DFT results

- GeSi₂O₆ in C222: r²SCAN (remark: doubtful) directional harmonic mean hole mass ⟨1/mh*⟩⁻¹ 3.040 m_e
- CSi₃ in R3m: SevenNet-0 (machine-learned potential) volume 14 Å3/atom
- Ti₂AgAl₅ in P2: EAM (force field) G_VRH 18.93 GPa, VRH-averaged elastic modulus E 52.12 GPa, Poisson's ratio (Hill) 0.376, longitudinal wave speed cL in a polycrystal 4.844 km s⁻¹, S-wave velocity of the polycrystalline material 2.157 km s⁻¹, θD from elastic constants 280.4 K
- Cd₂ZnTe₃ in Imm2, -0.75% uniaxial strain parallel to [001]: PBEsol min. optical phonon freq. at Γ (imag. as negative) 36.25 cm-1
- In₂SeS, two-dimensional crystal, uniaxially strained in-plane by +1%, normal to a shortest lattice vector: PBEsol a-axis lattice constant 3.910 Å, unit cell dimension b 6.850 Å, average nearest-neighbor distance 2.554 Å, vertical height h between the lowest and highest atoms 5.405 Å, shortest Se–neighbor distance in the first coordination shell 2.631 Å, longest Se–neighbour distance in the first coordination sphere 2.641 Å
- CoNi₂Cu₃ in Pmmm, -3% uniaxial strain parallel to [010]: SCAN magnetization M 0.5 μ_B/atom
- Ba₂PbHf₃O₉ in P4/mmm: PBE a-axis lattice constant 4.186 Å, length of lattice vector c 12.55 Å, density 8.769 g/cm^3, average nearest-neighbor distance 2.260 Å, shortest Pb–neighbor distance in the first coordination shell 2.943 Å, longest Pb–neighbour distance in the first coordination sphere 2.960 Å
- Y2InGaSe6 in P-6m2: MACE-MPA-0+D3(BJ) (machine-learned potential) volume 27 Å3/atom
- InGaAl₂Sb₄ in Pmm2, under an applied pressure of 2 GPa: PET-OMAD-S (machine-learned potential) min. optical phonon freq. at Γ (imag. as negative) 38.63 cm-1
- CoNiSi₄ in P4/mmm, +1.5% uniaxial strain parallel to [100]: PBEsol electronic density of states near the Fermi level (within about 0.2 eV) 0.193 states/eV per atom
- Be3MgO4 in I-42m: PBEsol (remark: doubtful) directional harmonic mean hole mass ⟨1/mh*⟩⁻¹ 1.052 m_e
- SnSi₂O₆ in C222: SevenNet-l3i5 (machine-learned potential) volume 17 Å3/atom
- ScInN₂ in R3m: HSEsol calculated energy band gap 2.1 eV
- Pb₄Sn₂P₂O₁₃ in Imm2: optB88-vdW me* 0.27 m_e
- CsLiPb₂Cl₆ in P4/mmm: PBE me* 0.33 m_e
- LiBiV₄O₁₂ in P1̄: PBEsol E_form -2.3 eV/atom
- Mg₂Pb₃S₄Se in Imm2: PET-OMat-S (machine-learned potential) E_form -0.8 eV/atom
- lithium hexafluorozirconate in P3̄1m, (0001) biaxial strain, ε∥ = +1%, ε⊥ = 0: SCAN strain energy -0.011 meV/atom, ⟨σ∥⟩ (tension positive) 1.278 GPa
- LuAuGe in P6₃mc: PBEsol calculated energy band gap 0.0 eV
- Si₂Bi₂O in I4/mmm, in the unit cell of Si₂Sb₂O: rSCAN electronic density of states near the Fermi level (within about 0.2 eV) 0.290 states/eV per atom
- HfTi₃Si₄ in Pm, under biaxial strain of +0.5% in the (001) plane: PBE electronic density of states near the Fermi level (within about 0.2 eV) 0.284 states/eV per atom
- Hf₂Ti₃N₅ in Immm, (010) biaxial strain, ε∥ = +3%, ε⊥ = 0: PBEsol electronic density of states near the Fermi level (within about 0.2 eV) 0.389 states/eV per atom, strain energy 36.68 meV/atom, ⟨σ∥⟩ (tension positive) 17.90 GPa
- Ag₂HfMoF₁₂ in Cmmm, -1% uniaxial strain parallel to [010]: rev-vdW-DF2 strain energy 0.141 meV/atom, σ_uniaxial (tensile > 0) -0.193 GPa
- SnGe₂SiO₈ in Immm: PBE me* 0.24 m_e